First-principles data

Compound & Case & Method & Remark & Lowest principal static dielectric constant & Middle eigenvalue of the static dielectric tensor & Maximum principal static relative permittivity \\
\hline
anatase TiO$_2$ co-doped with 2 La and 1 Mo on Ti sites per 8 formula units & energetically most favorable arrangement found, stress-free cell (P1), referred to ideal anatase axes with a ≤ b, mechanically clamped single-domain response at 0 K & r2SCAN+rVV10 with PBEsol's Born charges and ε∞ & this method missed its lab check; the anatase cell is probably only metastable; the anatase cell is partly reconstructed & 16.3 & 28.6 & 41.2 \\